DFT results

We ran DFT-PBE on MgCdSTe in P3m1 (+1% biaxial strain in the (0001) plane) and found that its cell parameter a is 4.427 Å, its c-axis lattice parameter is 7.069 Å, its crystal density is 4.102 g/cm^3, its ⟨dNN⟩ is 2.582 Å, its smallest first-neighbour distance of sulfur is 2.453 Å and its maximum first-shell bond length around sulfur is 2.655 Å. We ran PBE+U on K3Cr2Co2O8 in Pmmn, no. 59 and found that its enthalpy of formation is -1.8 eV/atom. We ran DFT-PBE on SnC7 in Cm and found that its DOS within ~0.2 eV of EF is 0.216 states/eV per atom. When CoCrO4 in Cmcm, no. 63 is calculated with DFT-r2SCAN, the DOS within ~0.4 eV of EF is 0.451 states/eV per atom, the electron spin polarization in an energy window around EF is -5.96 % and the maximum spin magnetic moment on a single atom is 1.728 μB. We ran r2SCAN+D4 on a two-dimensional structure of InS (in-plane uniaxial ε = -0.8%, ⊥ shortest lattice translation) (remark: doubtful) and found that its mh* (harmonic average over directions) is 3.689 m_0. We ran DFT (LDA) on a two-dimensional structure of AgBiCl4 and found that its ionisation energy is 6.2 eV. When Mn3Fe5 in Im-3m, no. 229 is calculated with DFT-PBE, the DOS within ~0.2 eV of EF is 1.176 states/eV per atom, the electron spin polarization in an energy window around EF is 49.40 % and the maximum spin magnetic moment on a single atom is 2.096 μB. We ran rev-vdW-DF2 on HfMoCN in P3m1, no. 156 and found that its computed electronic band gap is 0.0 eV.